Simulation summary

DFT (PBE) predicts that zinc-blende Si0.5Ge0.5(110) surface in F-43m (15.9-Å-thick slab passivated with hydrogen) has a surface energy γ relative to the bulk crystal and gas-phase H2 of 0.239 J/m2.
r2SCAN meta-GGA gives the neutral Cr vacancy in TiCrC2 in R-3m (28-atom supercell, referenced to the pure elements) an energy of formation of 4.50 eV.
DFT (PBEsol) gives BaTl2(10-10) surface in P63/mmc (9.1-Å-thick slab) a surface energy per unit area of 0.84 J/m2.
DFT (PBEsol) predicts that In8AlGaAs10 in Pm has a formation energy referenced to the R3m phases of In4GaAs5 and In4AlAs5 of 0.533 meV atom⁻¹.
DFT (PBE) predicts that Zr2TiSi3O12 in P2 has an average volume per atom of 16.5 Å³ per atom.
r2SCAN meta-GGA gives Au on the Ni site in nickel monosilicide in Pmmn (1 of 16 replaced) a lattice parameter a of 3.161 Å, a lattice parameter b of 3.161 Å, a lattice parameter c of 4.681 Å, an avg. dopant–NN distance (10 neighbors) of 2.586 Å and an atomic volume change ΔΩ/Ω0 of 3.383 %.
DFT-LDA predicts that Br on the Te site (next to 3 Sb) in InSbTe3 in R3m (16.7% Br doping) has a DOS near EF (about ±0.4 eV) of 0.315 states/eV per atom.
DFT (PBEsol) predicts that a slab cut parallel to the (110) plane of nickel monoaluminide (roughly 8 Å in thickness, outermost Al sites occupied by Mn) has a net magnetic moment μ of 1.04 μB per atom.